First-principles data

Compound & Symmetry & Case & Functional & Remark & Result \\
\hline
cubic (zinc-blende) ZnS(110) with H2S adsorbed two-thirds molecularly and one-third dissociatively as SH and H, at one molecule per surface Zn site & - & band of the S-H stretch of SH bonded to Zn (one mode per cell) at the reacting site before the step S-H* + HfCl4 → S-HfCl3* + HCl, simulation cell of 1.2 nm² & PBEsol & not checked against measurements & IR intensity per cell with the field normal to the surface 0.0 km/mol \\
dissociation of adsorbed SiH3CH3 into adsorbed CH3 and SiH3 on Si-terminated NbSi2(10-12) with 6.5 preadsorbed Br atoms per nm² & - & A = 1.53 nm² & optB88-vdW//rev-vdW-DF2 & the same calculation in rev-vdW-DF2 missed its lab check on clean surfaces' barriers; the surface itself rearranges; the layer rearranges into a higher form than its reference, and a lower one may exist; the clean surface was searched harder than the layer; it binds differently on the clean surface & change in apparent activation energy relative to the clean surface, both measured from the gas phase 0.95 eV \\
zirconium(III) nitride (ZrN) & Fm-3m & interstitial rhenium atom & RPBE on r²SCAN geometries & not checked against measurements & solution energy of Re relative to bulk Re 9.68 eV \\
Si4O5N2 layer on the (001) surface of silicon & - & Si atom (bonded to 1 H at 1.47 Å, 2 O at 1.61 to 1.62 Å and 1 N at 1.72 Å; 1.9 Å from the defect's centre; 4.6 Å into the amorphous Si4O5N2 from the other interface) at an O vacancy (charge +1; spin moment 1 μB; 4.7 Å into the amorphous Si4O5N2 from the interface) in a stack & PBEsol ΔSCF on HSE06 geometries & atoms' shifts narrowly missed their lab check; one small model of the interface; atoms move off their sites; a bond of the stack has broken; the frozen core made Si's shifts 12% too large in test molecules & Si 2p binding-energy shift excluding final-state screening, vs. the same atom with no defect -0.68 eV; contribution of final-state screening to the silicon 2p XPS shift compared with the same atom without the defect 0.00 eV \\
chlorinated m-HfO2(-111) with 9.2 Cl/nm² & - & reaction Hf(CH3COO)3* + Cl* + CH3COOH(g) → Hf(CH3COO)4* + HCl(g) at a top Hf atom (originally bonded to 4 O and 3 Cl), cell area 1.31 nm² & ωB97M-V//r²SCAN+rVV10 & not checked against measurements; includes the strain of a crowded layer; may include a rearrangement of the surface & reaction energy of the ligand uptake step -0.33 eV \\
aqueous Si-N bond scission in Si(OH)3-NHSi(OH)3 (a cluster representing silicon nitride) by H3PO4 in the presence of H3O⁺ & - & microsolvated by 3 additional H2O, c(preassociated etchant) = 1 mol/L, associative path & LC-ωPBE-D3(BJ)/SMD//B3LYP-D4 & this method missed its lab check; ωB97M-V's Si-N barriers are far below those from measured etch rates & Gibbs free energy barrier at 25 °C (largest rise from the reactants or any preceding minimum) 50.7 kJ/mol; log10 k (Eyring, per bond, k in s⁻¹, 25 °C, 1 M preassociated etchant) 3.9 \\
solid Ru(C11H17)(C7H5F6) (C11H17 has SMILES CCc1c(C)c(C)[c-](C)c1C, C7H5F6 has SMILES C=C(C=C([CH2-])C(F)(F)F)C(F)(F)F) & - & molecular P21 phase with a 2-formula-unit primitive cell & rev-vdW-DF2 & - & lowest optical phonon frequency at Γ 11 cm-1 \\
[Y(SO4)2(H2O)6]⁻(aq) & - & square antiprismatic, singlet, ligand bound by 2 sulfuryl O; ligand, in any protonation state: sulfate & ωB97M-V/SMD//B3LYP-D4 with 12 explicit outer waters & - & net IAO charge on the outer-sphere waters -0.09 e \\
single Cr adatom on the W(100) surface & - & - & r²SCAN+rVV10 & this method missed its lab check on barriers; functionals disagree on its spin; the slab's magnetism may be an artefact & lowest hopping diffusion barrier 0.707 eV; hopping diffusion barrier E_hop along the next-easiest direction after the easiest 0.885 eV; exchange diffusion barrier with a surface atom 1.698 eV \\
copper (Cu) & Fm-3m & cleavage fracture on a (111) plane decorated with Ru_Cu substitutional defects, 18.09 Ru atoms/nm² (1 per primitive in-plane cell), charge-neutral supercell, cleaved between atomic layers 2.06 Å apart & r²SCAN+rVV10 on r²SCAN geometries & the same calculation in r2SCAN missed its lab check & change in relaxed work of separation per Ru atom (bulk-to-surface segregation energy, negative if embrittling) 0.21 eV; change in relaxed work of separation ΔW_sep/W_sep,0 relative to the pure crystal 16.0 % \\
the reaction SiI2OH* → SiI2* + OH* on Si-terminated Mo5Si3(110) & - & - & r²SCAN+rVV10//rev-vdW-DF2 & not checked against measurements & ΔrE for separately adsorbed species -0.11 eV \\
periodic (001) heterostructure of alternating BaTiO3 and BaZrO3 perovskite layers & - & 2 and 2 cation planes in turn, stress-free, space group Pnc2, pseudocubic axes a ≤ b & PBEsol & not checked against measurements; the cell is polar, so this may be a frozen ferroelectric's response & ionic polarization P_ion (nominal charges) 17.9 μC cm⁻² \\